r2SCAN+rVV10 gives one Al atom on a free-standing 1H-WSe2 sheet with a WSe3 vacancy complex cut from the top side, three Se neighbours of the missing W being absent (remark: this method missed its lab check) an E_bind at the most favourable binding site, free-atom reference, positive when bound of 4.34 eV, a transition-state energy relative to the isolated atom, for passage through the sheet of -2.61 eV, a most favorable site energy measured from bulk aluminum of -0.61 eV, an E_f of the penetration transition state (μ_Al = bulk Al) of 1.12 eV, an energy relative to an adatom on the pristine sheet at its deepest site of -3.39 eV and a transition-state energy for passing through the sheet, relative to an adatom on the pristine sheet of -1.66 eV. ωB97M-V//ωB97X-D3(BJ) predicts that electron-impact dissociative attachment of MoOBr3 gas forming MoOBr2 and Br⁻ (remark: not checked against measurements) has a minimum energy thermochemically required for the reaction at 0 K of -0.69 eV. r2SCAN-D4//ωB97X-D3(BJ) gives the gas-phase ion-pair process e⁻ + SiCl(NH2)3 → SiCl(NH2)2⁺ + NH2⁻ + e⁻ (remark: not checked against measurements) a minimum energy thermochemically required for the reaction at 0 K of 10.20 eV. one-shot HSE06 on r2SCAN+rVV10 orbitals and geometries predicts that an unsupported 8-cation-layer HfO2 (-101) slab cleaved from the monoclinic P21/c phase (at -3% biaxial strain, bare) (remark: not checked against measurements) has a surface energy γ (mean of both faces, relative to the equally strained crystal) of 1.39 J/m^2, a ΔE vs. unstrained bulk m-phase (P21/c) of 422.1 meV per cation and an excess energy of the equally strained parent bulk over the zero-strain bulk monoclinic polymorph (P21/c) of 67.9 meV per cation. HSE06 on r2SCAN geometries gives an O atom (bonded to 2 In and 2 Zn; 3.24 Å from the defect) at an O vacancy (charge 0; the missing O was bonded to 2 In and 2 Zn; nearest metals In at 1.4 Å, Zn at 2.1 Å, In at 2.7 Å, Zn at 3.2 Å and Zn at 3.3 Å) in amorphous indium zinc oxide with an atomic In:Zn ratio of 1:3 (remark: such values missed their lab check; a learned potential made the glass; includes a lasting rearrangement of the glass) a C_Q (e²qQ/h) of ¹⁷O of -2.98 MHz. DFT-r2SCAN gives a Zn atom (neighbours O at 1.87, 1.87, 2.07 and 2.08 Å; H at 1.85 Å; nearest metal Zn at 2.81 Å; 1.85 Å from the defect) at interstitial H (charge 0; as H on metal; nearest metals Zn at 1.7 Å, Zn at 1.9 Å, In at 2.7 Å, Ga at 2.9 Å and Ga at 3.1 Å) in amorphous InGaZnO4 (cooled at 270 K/ps) (remark: a learned potential made the glass; the structure isn't a minimum in HSE06; the isotropic part lacks core polarization; this form is never the stable one in HSE06) an a_iso(⁶⁷Zn) of -49.1 MHz, a ⁶⁷Zn hyperfine tensor eigenvalue closest to zero of -34.3 MHz, a ⁶⁷Zn HFC tensor principal value of intermediate magnitude of -43.5 MHz and a ⁶⁷Zn hyperfine principal value (largest in magnitude) of -69.6 MHz. DFT-r2SCAN predicts that Mg-Zr codoped zincblende AlN with 16.7% and 16.7% of the cations replaced, respectively (stress-free, one quasi-random Al32Mg8Zr8N48 cell) (remark: the same calculation in HSE06 missed its lab check) has a calculated energy band gap (counting any defect levels) of 2.50 eV. PBE0-D3(BJ)//ωB97X-D3(BJ) gives the metathesis reaction GeCl4 + BH3 → GeHCl3 + BH2Cl in the gas phase (remark: not checked against measurements) an enthalpy of activation at 298 K (singlet pathway, from separated reactants) of 24.3 kJ/mol. PBEsol ΔSCF on r2SCAN+rVV10 geometries gives a surface Si atom (bonded to 2 Si and Ge, and to O of the adsorbate; 1.3 Å below the adsorbate-free surface's top heavy atom) beside adsorbed atomic O on Si0.5Ge0.5(100)-(2×1), with one H on each dimer atom (coverage 0.82 per nm²) (remark: one random arrangement of the alloy; a bond of the surface opens) an EB(Si 2p3/2) (adsorbate-free surface E_vac = 0, calibrated to one experimental line) of 104.83 eV and a Si 2p3/2 chemical shift referenced to the substrate's own Si 2p3/2 line of 0.75 eV. vdW-DF2 predicts that MeOH adsorbed on bare TiN(111), ending in Ti (coverage 1.08 per nm², reacted: split into CH3 (on Ti) and OH (on Ti), 1 C-O bond opened) (remark: the same calculation in r2SCAN+rVV10 missed its lab check; other products may be lower) has an energy change on reactive adsorption of the gas-phase molecule (negative if exothermic) of -4.54 eV. r2SCAN+rVV10 predicts that MoCl5 adsorbed on the clean NiSi(010) surface, indexed in the Pnma setting with b shortest (coverage 0.89 per nm², reacted: split into MoCl4 (on Ni and Si) and Cl (on Si), 1 Mo-Cl bond opened) (remark: not checked against measurements; the thin slab distorts; the surface is metastable, as it has a lower form; other products may be lower) has an energy change on reactive adsorption of the gas-phase molecule (negative if exothermic) of -5.09 eV. HISS gives the point defect Os_Zr in m-zirconia (net spin 2 μB at charge 0 and 1 μB at charge -1) (remark: the host also self-traps holes; such values missed their lab check) an emission FWHM at 0 K for hole capture in charge state -1 of 0.54 eV. ωB97M-V//ωB97X-D3(BJ) predicts that the gas-phase dissociative ionization e⁻ + SiBr(OMe)3 → Si(OMe)3⁺ + Br + 2 e⁻ (remark: not checked against measurements) has a minimum energy thermochemically required for the reaction at 0 K of 10.40 eV. transition-state theory on HSE06-D3(BJ)//r2SCAN+rVV10 gives the reaction Hf(OiPr)4 → Hf(OiPr)3* + OiPr* (Hf(OiPr)4 = tetraisopropoxohafnium) on amorphous WO3 with an OH density of 4.1 nm⁻², as a model of native W oxide (1.46 nm² cell, gas at 10 Pa) (remark: r2SCAN+rVV10 missed its lab check on sticking probabilities; one patch of a glass that a learned potential made; the product can fall back, so it assumes a further step that takes 1 s; with estimated vibrations) a lg(r_net / s⁻¹) per site, competing pathways excluded, T = 150 °C of -2.6, a lg(r_net / s⁻¹) per site, competing pathways excluded, T = 250 °C of -3.7, a lg(r_net / s⁻¹) per site, competing pathways excluded, T = 350 °C of -6.1 and a lg(r_net / s⁻¹) per site, competing pathways excluded, T = 450 °C of -7.9. r2SCAN ΔSCF on r2SCAN+rVV10 geometries predicts that a C atom (bonded to H and 2 C, and to 2 Ru of the surface; one of 2 alike) of intact adsorbed CoCp2 on bare RuAl(110) (coverage 1.00 per nm²) (remark: its lab check passed, but had no case like this; partly dissociated, with a bond stretched by over 18%; at best metastable, as a reacted form is lower) has an EB(C 1s) (EF = 0, calibrated to one experimental line) of 284.68 eV. a collision-limit estimate on CCSD(T)//PBE0-D3(BJ) gives the gas-phase reaction Ru(CO)4(SMe2) → Ru(CO)3(SMe2) + CO (remark: not checked against measurements) a common logarithm of an upper bound on the high-pressure-limit rate constant in s⁻¹ at 200 °C of 6.0, a common logarithm of an upper bound on the high-pressure-limit rate constant in s⁻¹ at 300 °C of 8.0 and a common logarithm of an upper bound on the high-pressure-limit rate constant in s⁻¹ at 400 °C of 9.5. DD-PBE0 on HSE06 geometries gives Cu on Ti's site in tetragonal SrTiO3 (space group I4/mcm) (charge -2, spin 1/2, about C1 symmetry, nucleus: Cu with 6 O at 1.98 to 2.11 Å, part of the defect and with the most spin) (remark: not checked against measurements; some of the distortion may be the host's own) an e²Qq/h for ⁶³Cu of -135 MHz. DD-PBE0 on HSE06 geometries predicts that the point defect Cu_Si in diamond cubic silicon (charge +1, spin 1, about C3v symmetry, nucleus: Cu with 4 Si at 2.35 to 2.42 Å, part of the defect and with the most spin) (remark: transition-metal guests' couplings missed their lab check; the ground state is unsure; much of the isotropic part may be the PAW potential's error; the orbital term is left out, and may be large) has a ⁶³Cu isotropic hyperfine constant of -42.9 MHz. DFT-HSE06 predicts that the point defect P_O in alpha-quartz silica (space group P3_221, #154) (charge +1, spin 1, about C1 symmetry, nucleus: P with 2 Si at 2.21 to 2.23 Å, part of the defect and with the most spin) (remark: the ground state is unsure) has a site spin magnetisation (Voronoi-cell integration) of 1.549 electrons, an atomic s spin population ρs (PAW sphere) of 0.060 electrons, a Np↑ − Np↓ in the atom's PAW sphere of 0.860 electrons and an atomic d spin population ρd (PAW sphere) of -0.001 electrons. HSE06 ΔSCF on r2SCAN geometries predicts that F on C's site next to P on Si's site in 4H-SiC (space group P63mc) (4H polytype, charge 0, on the Si site with 4 C at 1.89 to 1.90 Å and the C site with 4 Si at 1.89 Å, atom: P with 3 C at 1.85 to 1.88 Å, part of the defect) (remark: such values missed their lab check, which had only other elements) has a P 2p XPS chemical shift vs. P on the Si site (q = +1) of -2.57 eV. DD-PBE0 + transition-state theory with r2SCAN prefactors gives interstitial H in amorphous In-Ga oxide (In:Ga = 1:1) (180-atom sample no. 7) (remark: a learned potential made the glass; the activation energy is too high, to judge by measurements) a diffusion activation energy of the defect (charge state +1, 100–400 °C) of 1.68 eV and an Arrhenius pre-exponential of the diffusivity as log10(D0 in cm²/s), q = +1, T = 100–400 °C of -0.9. DFT-r2SCAN gives A15 Mo3Sn (space group Pm-3n) (r2SCAN structure) a vF (Fermi-surface average) of 5.79 ×10⁵ m/s. transition-state theory on r2SCAN+rVV10 gives the reaction Si-CH3 + HCl → Si-Cl + CH4 of one molecule with one Si-CH3 bond in hydrogenated amorphous silicon carbide (a-SiC:H, 42 at.% H, Si40C44H60 cell) (at one 1.89 Å bond picked as typical, with the attacked Si bonded to 3 C and 1 Si, and the leaving C to 3 H and 1 Si at angles of 107°, 107° and 119° to the bond) (remark: not checked against measurements; the glass is a bond-switching model; the highest of 2 saddles; no tunnelling or back reaction) a base-10 logarithm of the ZPE-inclusive rate prefactor in s⁻¹ at 25 °C of 10.0, an intrinsic rate constant at 400 °C with the molecule in place at the bond (log10 of the value in s⁻¹) of -4.6, a log10(r/s⁻¹) for the per-bond rate r at 400 °C and an equilibrium gas pressure of 1 bar of -7.1, a base-10 logarithm of the ZPE-inclusive rate prefactor in s⁻¹ at 400 °C of 10.8, an intrinsic rate constant at 900 °C with the molecule in place at the bond (log10 of the value in s⁻¹) of 2.2 and a log10(r/s⁻¹) for the per-bond rate r at 900 °C and an equilibrium gas pressure of 1 bar of -1.8. optB88-vdW//rev-vdW-DF2 gives the reaction TaI5* + AlCl2* → TaI4* + AlCl2I* on the Al-terminated Al3Ta(110) surface (remark: the same calculation in rev-vdW-DF2 missed its lab check; a lower minimum lies just before the saddle; the top lies below the separated reactants or products) a ΔE‡ from the separately adsorbed reactants of -0.15 eV. transition-state theory on ωB97M-V//r2SCAN+rVV10 gives the reaction Ru(dmbd)(CO)3 → RuC9H10O3(NH2)* (in which the surface's Si-N bond parts, with what it took from the surface in brackets; Ru(dmbd)(CO)3 = tricarbonyl(2,3-dimethylbutadiene)ruthenium) on amorphous Si3N4, surface groups: 4.3 NH2/nm² + 4.3 NH/nm² (1.16 nm² cell, gas at 10 Pa) (remark: r2SCAN+rVV10 missed its lab check on sticking probabilities; its edge-sharing tetrahedra may be unusually reactive; one patch of a glass that a learned potential made; the product can fall back, so it assumes a further step that takes 1 s; the slab has a lower form; with estimated vibrations) a lg(r_net / s⁻¹) per site, competing pathways excluded, T = 150 °C of -17.0, a lg(r_net / s⁻¹) per site, competing pathways excluded, T = 250 °C of -14.3, a lg(r_net / s⁻¹) per site, competing pathways excluded, T = 350 °C of -12.8 and a lg(r_net / s⁻¹) per site, competing pathways excluded, T = 450 °C of -12.9. HSE06 ΔSCF on r2SCAN geometries gives Al_C–O_C in cubic diamond (carbon) (charge -1, atom: Al with 1 O at 1.67 Å and 4 C at 1.79 to 2.23 Å, part of the defect) (remark: such values missed their lab check, which had only other elements) an Al 2p XPS chemical shift vs. Al on the C site (q = -1) of 1.10 eV. r2SCAN+rVV10 predicts that yttrium-doped GaN, hexagonal BN-like polymorph with planarity enforced, 8.33% cation-site doping (clamped to the wurtzite phase's (0001) plane at -1% biaxial strain, one quasi-random Ga44Y4N48 cell) has an ECN(Ga) of 3.1, an average first-shell bond length of Ga of 1.844 Å, an ECN(Y) of 4.2, an average first-shell bond length of Y of 2.182 Å, an ECN(N) of 2.9 and an average first-shell bond length of N of 1.847 Å. DFT-r2SCAN predicts that an O atom (bonded to 2 In and 2 Zn; 3.60 Å from the defect) at an O vacancy (charge +2; the missing O was bonded to 1 In and 3 Zn; nearest metals Zn at 1.9 Å, Zn at 2.1 Å, In at 2.2 Å, Zn at 2.5 Å and Zn at 3.6 Å) in amorphous 1:1:4 indium-gallium-zinc oxide (remark: such values missed their lab check; a learned potential made the glass; the sign means little, as η is near 1) has a C_Q (e²qQ/h) of ¹⁷O of -1.87 MHz and an electric-field-gradient (EFG) asymmetry η of 0.94. DFT-r2SCAN gives Ca and Si co-doped wurtzite AlN (16.7% and 16.7% of cation sites, respectively) ((0001) film at +1% biaxial strain, one quasi-random Al32Ca8Si8N48 cell) (remark: not checked against measurements) a longitudinal acoustic velocity along c (open circuit) of 9.56 km/s. harmonic transition-state theory on optB88-vdW//rev-vdW-DF2 gives the reaction Ru(tmm)(CO)* → Ru(tmm)* + CO* on Ru(10-15) (tmm: trimethylenemethane) (remark: the same calculation in rev-vdW-DF2 missed its lab check on barriers) a log10 of the rate constant of the forward reaction in s⁻¹ at 200 °C of 10.4, a log10 of the rate constant of the forward reaction in s⁻¹ at 300 °C of 10.9, a log10 of the rate constant of the forward reaction in s⁻¹ at 400 °C of 11.2 and a log₁₀(k_−1/s⁻¹), reverse step, per site with θ = 1 for each reacting adsorbate, T = 300 °C of 11.1. r2SCAN+rVV10 gives Cu_5 cluster on the clean AlN(10-10) surface (lowest heaped or upright form) a shortest intracluster Cu–Cu distance of 2.29 Å, a shortest adsorbate–N(surface) distance of 1.88 Å, a Σq_Bader over the cluster atoms of -0.27 e, a Hirshfeld-partitioned net spin moment on the supported cluster of 0.5 μB and a cluster adhesion energy referenced to the unrelaxed gas-phase cluster in its supported shape (positive means bound) of 7.70 eV. harmonic transition-state theory on RPBE//rev-vdW-DF2 predicts that N2H4(ads) → 2 NH2(ads) on Mo(110) with 8.0 preadsorbed O atoms per nm² (1.12 nm² cell) has a log10 of the rate constant of the forward reaction in s⁻¹ at 200 °C of 7.4, a log10 of the rate constant of the forward reaction in s⁻¹ at 300 °C of 8.3, a log10 of the rate constant of the forward reaction in s⁻¹ at 400 °C of 9.0 and a log₁₀(k_−1/s⁻¹), reverse step, per site with θ = 1 for each reacting adsorbate, T = 300 °C of -9.6.